Simulation summary

With RPBE//rev-vdW-DF2, we obtain for SiH4 adsorbed on Mo(110) precovered with 2.7 N(CH3)2 per nm² (1.12 nm² cell) (remark: the same calculation in rev-vdW-DF2 missed its lab check on clean surfaces; an adsorbed state may be short-lived; it may split as it lands) an adsorption energy (negative values indicate binding) of -1.82 eV.
Calculations on the H2O adsorbate on Rh(111) with an existing adlayer of 1.9 C5H4Me per nm² (slab area 1.57 × 10⁻¹⁴ cm² per cell) with r2SCAN+rVV10//rev-vdW-DF2 (remark: the same calculation in rev-vdW-DF2 missed its lab check on clean surfaces; the slab's lower magnetic state isn't used) yield an adsorption energy (negative values indicate binding) of -0.48 eV.
With rev-vdW-DF2, we obtain for Si2H6 on clean Al(111) (0.91 intact molecules per nm²) (remark: the same calculation in r2SCAN+rVV10 missed its lab check) an E_ads (negative for stable adsorption) of -0.32 eV.
Calculations on CH3CH(CH3)NH2 adsorbed on the Al-terminated NiAl(100) surface with optB88-vdW//rev-vdW-DF2 (remark: the same calculation in rev-vdW-DF2 missed its lab check) yield an adsorption energy (negative values indicate binding) of -1.56 eV and an energy of formation from CH4(g), NH3(g) and H2(g) of 0.52 eV.
With r2SCAN+rVV10, we obtain for SiMe2(NMe2)2 adsorbed on bare β-Si3N4(0001) (0.67 intact molecules per nm²) (remark: not checked against measurements; the surface is metastable, as it has a lower form; at best metastable, as a reacted form is lower in r2SCAN+rVV10) an E_ads (negative for stable adsorption) of -3.59 eV.
Calculations on SiH4 adsorbed on Ru/Si-terminated CsCl-type RuSi(110) precovered with 3.1 PF3 per nm² (slab area 0.97 × 10⁻¹⁴ cm² per cell) with rev-vdW-DF2 (remark: this method missed its lab check on clean surfaces) yield an adsorption energy (negative values indicate binding) of -1.26 eV.
Calculations on acetic acid adsorbed on amorphous Ta2O5 with 4.7 OH per nm² (0.79 intact molecules per nm²) with ωB97M-V//r2SCAN+rVV10 (remark: not checked against measurements; one small patch, and a learned potential made the glass; the surface is metastable, as it has a lower form; at best metastable, as a reacted form is lower in r2SCAN+rVV10) yield an E_ads (negative for stable adsorption) of -1.31 eV.
With HSE06-D3//r2SCAN+rVV10, we obtain for InMe3 adsorbed on hydroxylated monoclinic ZrO2(001), with 7.5 bridging OH per nm² (coverage 0.93 per nm², intact) (remark: not checked against measurements) an E_ads (negative for stable adsorption) of -1.26 eV.
With RPBE-D3//r2SCAN+rVV10, we obtain for RuCp2 adsorbed on Si(100)-(2×1), with one Br on each dimer atom (0.85 intact molecules per nm²) (remark: not checked against measurements) an E_ads (negative for stable adsorption) of -0.57 eV.
Calculations on H2/Ge(100)-(2×1) with OH and H on opposite ends of each dimer and every OH on the same side of the row (0.78 intact molecules per nm²) with ωB97M-V//r2SCAN+rVV10 (remark: not checked against measurements) yield an E_ads (negative for stable adsorption) of -0.11 eV.
Calculations on Ti(OiPr)4 adsorbed on bare MgO(100) (coverage 0.57 per nm², intact) with ωB97M-V//r2SCAN+rVV10 (remark: not checked against measurements) yield an E_ads (negative for stable adsorption) of -2.60 eV.
Calculations on MoCl4 on Si-terminated tetragonal MoSi2(112) with 8.1 preadsorbed Cl atoms per nm² (slab area 1.24 × 10⁻¹⁴ cm² per cell) with optB88-vdW//rev-vdW-DF2 (remark: the same calculation in rev-vdW-DF2 missed its lab check on clean surfaces; the surface itself rearranges; the layer has a lower arrangement that the search missed; may include a further rebuilding of the surface) yield an adsorption energy (negative values indicate binding) of -0.56 eV.
With RPBE//rev-vdW-DF2, we obtain for RuH2(PF3)4 adsorbed on Ru(0001) with a precoverage of 1.9 PF3 nm⁻² (slab area 1.59 × 10⁻¹⁴ cm² per cell) (remark: the same calculation in rev-vdW-DF2 missed its lab check on clean surfaces; an adsorbed state may be short-lived; it may split as it lands) an adsorption energy (negative values indicate binding) of 0.81 eV.
With r2SCAN+rVV10//rev-vdW-DF2, we obtain for CH3 adsorbed on Ir(111) precovered with 2.9 PF3 per nm² (1.03 nm² cell) (remark: the same calculation in rev-vdW-DF2 missed its lab check on clean surfaces) an adsorption energy (negative values indicate binding) of -2.16 eV and a ΔE_ads relative to the clean surface (positive = weaker adsorption) of 0.00 eV.
With rev-vdW-DF2, we obtain for SiH3N(CH3)2 adsorbed on Si-terminated C54-TiSi2(111) precovered with 3.9 (Cp) per nm² (slab area 1.82 × 10⁻¹⁴ cm² per cell) (remark: this method missed its lab check on clean surfaces; it may split as it lands; the layer has a lower arrangement that the search missed) an adsorption energy (negative values indicate binding) of -0.41 eV.
With rev-vdW-DF2, we obtain for the SiFI3 adsorbate on the Si termination of HfSi(210) (axis convention b < c < a) (remark: this method missed its lab check; an adsorbate has partly split; some starts fell apart, so it may be short-lived) an adsorption energy (negative values indicate binding) of -2.74 eV and a formation energy relative to HF(g), SiH4(g), HI(g) and H2(g) of -5.91 eV.